| Crystal | Space group | System | Theory | Result |
|---|---|---|---|---|
| Al1 Ga2 In1 P1 Sb3 | #6 | - | r2SCAN | highest Γ-point phonon frequency of the simulation cell 369.2 cm⁻¹; mixing enthalpy with respect to Amm2 In2Ga2PSb3 and Amm2 Al2Ga2PSb3 6.906 meV per atom |
| In3 N1 P2 | #119 | Fe_In (next to 2 N and 2 P), substituted fraction x = 1/15 | r2SCAN | net spin magnetization integrated over the cell 4.999 μB; highest spin moment of any atom 3.582 μB |
| delafossite PtCoO2 | - | P_Co, substituted fraction x = 1/7 | r2SCAN | density of states N(E) averaged over approximately EF ± 0.4 eV 0.351 states/eV per atom; spin polarization near the Fermi level 56.84 %; net spin magnetization integrated over the cell 1.707 μB; highest spin moment of any atom 0.302 μB |
| MoPt2Si2Ge | - | (010) film, about 9 Å thick (on the ordered crystal's own axes), with Sn for the outermost Si | PBEsol | work function Φ 4.44 eV |
| ZrMoS4 | P-3m1 | Br substituting for S (site 4 of 4), 1 in 32 | r2SCAN+rVV10 | substitution energy E_sub 0.75 eV |
| W2Mo2Co | Cm | (010) surface, 7.8 Å film | PBEsol | calculated energy band gap 0.00 eV |
| intermetallic GaAlBi2 | #122 | - | HSE06 | calculated energy band gap 0.00 eV |
| BiF2Cl | - | (001) film, about 14 Å thick (on the ordered crystal's own axes), with H for the outermost F | HSE06 | ionization potential (IP) 6.30 eV |